DFT results

With SCAN, we obtain for ilmenite-type SnMnO3 (space group R-3) (remark: not the ground state) a net magnetic moment μ of 1.0 μB/atom.